## amorphous SiO2 with 4.1 OH per nm², reaction O-[C4H12NSi]* + TiCl4 → O-TiCl3* + [C4H12NSi]Cl at a full inhibitor layer of bis(dimethylamino)dimethylsilane (bound by SiMe2(NMe2)2 + H* → SiC4H12N* + C2H7N; 2.1 per nm²), less one molecule per cell,, 1.45 nm² cell
HSE06-D3(BJ)//r2SCAN+rVV10 results
remark: not checked against measurements; one patch of a glass that a learned potential made; the reference layer relaxed to a lower form; the slab has a lower form
transition-state level, with the zero of energy at the separated reactants: 1.26 eV
activation energy E$_a$ referenced to the adsorbed state: 1.84 eV
reaction energy to the adsorbed products, relative to the separated reactants: -0.06 eV
reaction energy from the separated reactants to the separated products: 0.27 eV